Computed values

According to RPBE, an asymmetric 77° grain boundary in hexagonal close-packed ruthenium with boundary planes (9 -5 -4 -3)/(-3 8 -5 -7) (remark: not checked against measurements) has an E_GB of 1.69 J m-2.
At the PBEsol level, the Σ93 (825)[11-2] symmetric tilt grain boundary in fcc Cu (remark: the same calculation in r2SCAN missed its lab check) shows an E_GB of 0.940 J m-2.